Computed values

[DFT-r2SCAN] LaB5C (No. 99), neutral carbon monovacancy, 56-atom cell, from the pure elements: defect formation energy = 0.36 eV
[DFT-PBE] RuCo2NiSi8 (No. 10): mean distance from Co to its 8 nearest neighbours = 2.332 Å
[DFT-PBE] FeCoB2 (No. 38), (010) slab, 4.3 Å film: work function = 4.65 eV
[DFT-PBE] OsFeNi6 (No. 12), neutral iron antisite on the osmium site, 32-atom cell: density of states within about 0.4 eV of the Fermi level = 1.215 states/eV per atom, spin polarisation near the Fermi level = -23.23 %, net spin moment of the cell = 23.81 μB, largest spin moment on one atom = 2.962 μB
[DFT-PBE] L10-ordered MnGa, (101) slab, 13.1 Å film: mean distance to the nearest neighbour = 2.634 Å, distance between the film's outermost nuclei = 11.31 Å, shortest distance between two atoms = 2.625 Å
[revPBE] TaNbAs2O10 (No. 6), neutral oxygen monovacancy (site 2 of 10), 28-atom cell: calculated widest gap near the Fermi level = 2.079 eV, calculated gap between filled and empty levels = 2.079 eV
[DFT-PBEsol] GaAlO3, (100)-oriented film, about 12 Å thick (on the ordered crystal's own axes): electron affinity = 3.71 eV
[DFT-PBEsol] NaScHgCd (No. 99), (110) slab, 7.4 Å film: surface energy = 0.81 J/m²